We ran rVV10 on orthorhombic ordered W0.5Mo0.5O3 (Pmc2_1) (-0.5% uniaxial strain along [010]) and found that its strain energy E_s is 0.194 meV/atom and its tension-positive uniaxial stress is -0.947 GPa.

When NiHf2O5 (Cmcm) is calculated with r2SCAN, the maximum local spin moment is 1.700 μ_B.

When tetragonal Ge5Si (I-4m2) is calculated with PBEsol, the a-axis length is 3.979 angstrom, the lattice parameter c is 16.87 angstrom, the calculated density is 4.863 g cm⁻³ and the average nearest-neighbor distance ⟨d_NN⟩ is 2.429 angstrom.

When trigonal ordered In0.25Ga0.75Te0.5Se0.5 (P3m1) (-4.5% biaxial strain in the (0001) plane) is calculated with PBE+D3(BJ), the strain energy E_s is 33.67 meV/atom and the mean in-plane stress σ_∥ (positive = tensile) is -4.575 GPa.